crystal  symmetry  case  functional  resistivity at 300 K [μΩ cm]
trigonal Co-Au-In compound CoAuIn3  P3m1, #156  at 3 GPa  PBEsol  10.2